Calculated properties

Task: estimate the DFT (r2SCAN) result for orthorhombic Cu10AuAg5 (Immm, #71).
Answer: mean separation ⟨d⟩ between silver and its 12 closest neighbors 2.695 Å

Q: What does DFT (r2SCAN) give for orthorhombic Cu3HgAg3Pt (Pmmm, #47)?
A: The mean separation ⟨d⟩ between silver and its 12 closest neighbors is 2.785 Å.